Within dielectric-dependent r2SCAN hybrid on r2SCAN geometries, Fe on Si's site at the perfect 60° dislocation in Si (space group Fd-3m) (Burgers vector 1/2⟨110⟩, line along ⟨110⟩, glide plane (111), core structure: glide set, with a 5/7 ring and its core atoms paired along the line, one defect per 15.4 Å of line) (remark: the same calculation in r2SCAN missed its lab check) is found to have a binding energy to the dislocation (positive if they attract, Fermi level at mid-gap, charge 0 at the core and -1 in the bulk) of 1.43 eV. Within r2SCAN+rVV10, a free-standing (001) slab of antipolar orthorhombic (Pbca) ZrO₂ with 6 cation layers (indexed on a 10.1 × 5.3 × 5.1 Å cell, bare, doped with 1 Al for Zr and 1 interstitial H per 53 Å² cell, dopants in the outermost cation layer) (remark: not checked against measurements) is found to have a mean effective coordination number of Al of 5.0, a mean bond length of Al of 1.880 Å, a mean Bader charge of Al of 2.50 e, a shortest distance from Al to H of 2.41 Å and a mean change in the bond vectors far from the dopants of 0.00 Å.